Computed values

* densified glassy SiO2, one Kr atom, at one supercell's bottleneck, ringed by 8 Si and 8 O atoms and centred 1.69 Å from the nearest atom of the empty host, with a closest Kr–O contact of 2.60 Å: PBE0-D3(BJ) on r²SCAN+rVV10 geometries (remark: not checked against measurements; the glass is a bond-switching model) energy barrier for permeation from the gas phase to the highest saddle point on the most favourable path through the glass 2.79 eV, percolation barrier for diffusion through the glass, measured from the deepest site 2.80 eV